First-principles data

Formula, Symmetry, expt., Functional, Result
rhombohedral PbBiAsTe, "R3m, rhombohedral", -, r2SCAN+rVV10, computed minimum direct band gap 0.53 eV
trigonal BaMg₂Bi₂, "P3̄m1, trigonal", -, HSE06, computed minimum direct band gap 1.07 eV
trigonal KRhSn₂S₆, "P3̄1m, trigonal", -, HSE06, computed minimum direct band gap 3.04 eV
rhombohedral Sb₂S₃, "R3̄m, rhombohedral", "Sb2S3 (Pnma): smallest direct gap = 1.72 eV (single crystal, optical absorption)", HSE06, computed minimum direct band gap 0.79 eV
CsRbLuYO4, Pmm2, -, HSE06, computed minimum direct band gap 4.35 eV
Mg5SeS4, I4/m, -, r2SCANh, computed minimum direct band gap 4.11 eV; mass per unit volume 3.02 g/cc; energy relative to competing phases 11 meV atom⁻¹
monoclinic NiRhVO₅, "C2/c, monoclinic", -, r2SCAN+U, computed minimum direct band gap 0.61 eV
dolomite-type BaTi(BO₃)₂, -, -, r²SCAN, computed minimum direct band gap 2.93 eV
monoclinic LaAuN, "C2/m, monoclinic", -, r2SCAN+rVV10, computed minimum direct band gap 0.66 eV
monoclinic Si₂P₂Se, "Cc, monoclinic", -, HSE06, computed minimum direct band gap 1.89 eV
monoclinic Cs₅AuSn₄, "Cm, monoclinic", -, HSE06, computed minimum direct band gap 1.05 eV
orthorhombic Mg₂SiS₄, "Pnma, orthorhombic", -, r²SCAN, computed minimum direct band gap 3.71 eV